Computed values

Formula & Space group & System & Functional & Remark & Proportion of anti-site defects at 1000 K (MLIP-based CE, DFT-scaled) [%] & E$_{ord}$ (MLIP-CE, scaled to DFT) [meV/atom] \\
\hline
SnGe$_{9}$ & #4 & pair: Ge Sn & PET-MAD, in a cluster expansion on structures that the potential relaxed and DFT didn't & not scaled to DFT & 90 & 3 \\